Computed values

formula; symmetry; system; theory; density of states within about 0.2 eV of the Fermi energy [states/eV per atom]; degree of spin polarisation around EF [%]; largest atomic spin magnetic moment [μB]
TaVO4; Cmmm, #65; ε_biax = +1% in the (100) plane, all other strains zero; LDA; 0.617; 94.43; 1.748